Computed values

At the r2SCAN level, Pt2LaSb2 (P4/nmm) shows a bare conduction-electron plasma energy Ep of 3.92 eV, a lowest principal unscreened plasma frequency of 2.80 eV, a lowest-energy plasmon of 14.40 eV, a percentage of solar radiation absorbed by an opaque slab of 45 %, a luminous transmittance of a 10 nm thick film of 26 % and a hyperbolic window width of 0.00 eV.
According to r2SCAN, Zn6Mg6Y (Immm) has a bare conduction-electron plasma energy Ep of 5.00 eV, a lowest principal unscreened plasma frequency of 4.08 eV, a lowest-energy plasmon of 11.99 eV, a plasmonic figure of merit −ε′/ε″ at 633 nm of 0.77, a percentage of solar radiation absorbed by an opaque slab of 26 % and a luminous transmittance of a 10 nm thick film of 13 %.